First-principles data

GGA-PBEsol run on hexagonal V3Nb3Ge2Si [P-62m, #189], spin-restricted finished: D(E) averaged from about 0.4 eV below to about 0.4 eV above EF = 1.007 states/eV per atom, total energy referenced to the ferromagnetically initialised calculation = 13.33 meV per V atom
SG4 run on trigonal Ga3Sc5N7P [P3m1, #156], in the Ga3Al5N7P lattice finished: D(E) averaged from about 0.4 eV below to about 0.4 eV above EF = 0.247 states/eV per atom
vdW-DF-C09 run on CoAlPb [Pnma] finished: D(E) averaged from about 0.4 eV below to about 0.4 eV above EF = 0.648 states/eV per atom
GAM run on monoclinic SnVPt2Se8 [P2/m, #10] finished: D(E) averaged from about 0.4 eV below to about 0.4 eV above EF = 0.376 states/eV per atom, spin polarization ratio near the Fermi energy = 51.27 %, maximum spin magnetic moment on a single atom = 1.771 μ_B